LuS(100) (Fm-3m)/AlInAs2(001) (P-4m2) [zincblende (100)] stack
functional: r2SCAN+rVV10 with HSE06 band edges
remark: this method failed a lab check: a barrier's change between two metals on one substrate
n-SBH: 0.36 eV
p-SBH: 1.03 eV

Ir(100) (Fm-3m)/Ba2HfS4(101) (I4/mmm) stack
functional: r2SCAN+rVV10 with HSE06 band edges
remark: this method failed a lab check: a barrier's change between two metals on one substrate
n-SBH: -0.21 eV
p-SBH: 1.83 eV

HfC(100) (Fm-3m)/Mo5Si3(100) (I4/mcm) interface
functional: r2SCAN+rVV10
ideal work of separation (W_sep): 3.09 J/m^2
shortest interatomic distance across the interface: 2.13 angstrom
interfacial contact potential: -0.22 eV

a-B0.6Nd0.4O1.5–GaN interface
functional: dielectric-dependent PBE0
remark: a learned potential made the glass; 4f levels left out
calculated band gap of the dielectric: 7.136 eV

ZnGeAs2(101) (I-42d) on a CuGaSe2(101) (I-42d) substrate, fit 2
functional: r2SCAN+rVV10 with dielectric-dependent hybrid r2SCAN band edges
remark: this method missed its lab check
valence band offset of ZnGeAs2 with respect to CuGaSe2: 0.35 eV
conduction band offset of ZnGeAs2 with respect to CuGaSe2: 0.00 eV

a-ZrO2/crystalline Zr interface, with 2 interfacial O atoms per nm²
functional: r²SCAN
remark: a learned potential made the glass; this method failed its lab check
effective metal work function: 3.504 eV

a-HfO2/crystalline HfN interface
functional: r²SCAN
remark: a learned potential made the glass; this method failed its lab check
effective metal work function: 4.953 eV

B-terminated W2B(001) with an Au(111) overlayer
functional: r2SCAN+rVV10
separation work: 2.54 J/m^2
metal–substrate work of adhesion W_a (not exceeding 2σ_metal): 2.45 J/m^2
wetting angle θ: 0 deg
interfacial separation: 1.76 angstrom

LaPO4(010) with a Rh(111) overlayer
functional: r2SCAN+rVV10 with HSE06 band edges
n-SBH: 3.98 eV

Be/diamond(001)
functional: r²SCAN
interfacial energy per unit area (γ_int): 4.09 J/m^2

Ti2Pd3 on ZnO(0001)
functional: r²SCAN
interfacial energy per unit area (γ_int): -1.42 J/m^2

VSi2 on Si(110), with segregated Sb
functional: r²SCAN
interfacial energy per unit area (γ_int): 1.66 J/m^2

NbIr(100) (P4/mmm)/Sr2Ta2O7(010) (Cmcm) stack
functional: r2SCAN+rVV10 with HSE06 band edges
remark: this method failed a lab check: a barrier's change between two metals on one substrate
n-SBH: -0.14 eV
p-SBH: 4.49 eV

K2Te(110) (Fm-3m) on a CdTe(110) (F-43m) substrate
functional: r2SCAN+rVV10 with HSE06 band edges
valence band offset of K2Te with respect to CdTe: -0.52 eV
conduction band offset of K2Te with respect to CdTe: 0.97 eV

VN(100) (Fm-3m)/InSb(100) (F-43m) interface
functional: r2SCAN+rVV10
remark: this method failed a lab check: work of separation
ideal work of separation (W_sep): 0.78 J/m^2

Al0.4375In0.5625As–InAs heterointerface, strained to InP (001)
functional: HSE06 + SOC
conduction band offset of InAs with respect to Al0.4375In0.5625As: -0.612 eV
valence band offset of Al0.4375In0.5625As with respect to InAs: -0.363 eV
calculated band gap E_g of Al0.4375In0.5625As: 1.293 eV
calculated band gap E_g of InAs: 0.319 eV

Hf2Au on Ge(110)
functional: r²SCAN
interfacial energy per unit area (γ_int): 0.38 J/m^2

Ag3Sn/AlN(10-10)
functional: r2SCAN with HSE06 band edges
remark: this method failed its lab check
n-SBH: 2.91 eV
p-SBH: 2.70 eV

BN(0001) (P63/mmc) on a RbLaO2(0001) (R-3m) substrate
functional: r2SCAN+rVV10 with HSE06 band edges
valence band offset of BN with respect to RbLaO2: -4.03 eV
conduction band offset of BN with respect to RbLaO2: -3.26 eV

substitutional Tl on Ge or Si sites at the Ge/Si(111) interface, 1.95×10¹⁴/cm²
functional: r²SCAN
E_seg (from bulk Si): -0.32 eV
E_seg (from bulk Ge): 0.05 eV
partitioning energy (bulk Ge minus bulk Si): -0.37 eV

a-HfO2/Ca3Ni interface
functional: r2SCAN with HSE06 band edges
remark: a learned potential made the glass; doubtful
p-SBH: 4.606 eV

FeSb on amorphous HfSiO4
functional: r2SCAN with HSE06 band edges
remark: a learned potential made the glass; doubtful
p-SBH: 3.981 eV

substitutional N on the Si site at the TiSi(101)/Si(001) interface, 1.69×10¹⁴/cm²
functional: r²SCAN
remark: another sort of site lies lower; a lone dopant may differ; an idealized interface; this method failed its lab check
energy on the Si site in the first atomic layer of TiSi relative to the main interface site: 0.14 eV
energy change on moving the impurity from the main interface site to the Si site in the second atomic layer of TiSi: 0.00 eV
site energy when replacing silicon in the interior of TiSi, with the main interface site taken as zero: 0.42 eV
ΔE (interstitial in TiSi interior minus main interface site): 0.13 eV

F-43m CdSe(110) on C2/m As2Te3(201)
functional: r2SCAN+rVV10 with HSE06 band edges
valence band offset of CdSe with respect to As2Te3: -0.71 eV
conduction band offset of CdSe with respect to As2Te3: 0.02 eV

BaS3(100) (P-421m)/CdZnTe2(100) (P-4m2) [zincblende (110)] interface
functional: r2SCAN+rVV10
ideal work of separation (W_sep): 0.28 J/m^2
shortest interatomic distance across the interface: 2.65 angstrom
interfacial dipole shift: -0.40 eV

O-terminated PtCoO2(0001) with an Ir(001) overlayer
functional: r2SCAN+rVV10
separation work: 2.85 J/m^2
metal–substrate work of adhesion W_a (not exceeding 2σ_metal): 2.85 J/m^2
wetting angle θ: 101 deg
interfacial separation: 1.97 angstrom

YB2(10-11) (P6/mmm)/InTaO4(010) (P2/c) stack
functional: r2SCAN+rVV10 with HSE06 band edges
remark: this method failed a lab check: a barrier's change between two metals on one substrate
n-SBH: 1.11 eV
p-SBH: 4.25 eV

BAsO4(100) (I-4) on an InGaP2(112) (P-4m2) [zincblende (110)] substrate
functional: r2SCAN+rVV10 with HSE06 band edges
valence band offset of BAsO4 with respect to InGaP2: -5.02 eV
conduction band offset of BAsO4 with respect to InGaP2: -0.05 eV

NiAs2/6H-SiC(000-1)
functional: r²SCAN
interfacial energy per unit area (γ_int): 1.80 J/m^2

GeBi2Te4 on BiTeCl
functional: r2SCAN+rVV10
remark: unreliable, as it has next to no gap
E_b: 10.89 meV Å⁻²
interlayer spacing: 3.435 angstrom
dipole-induced potential step at the interface: -0.067 eV

Y4C5(010) (Pbam)/Y2Ge2O7(101) (P43212) interface
functional: r2SCAN+rVV10
shortest interatomic distance across the interface: 2.07 angstrom
interfacial dipole shift: -1.15 eV

GaSe(0001) (P63/mmc)/CuInTe2(001) (I-42d) interface
functional: r2SCAN+rVV10
ideal work of separation (W_sep): 0.14 J/m^2
shortest interatomic distance across the interface: 3.59 angstrom
interfacial dipole shift: -0.05 eV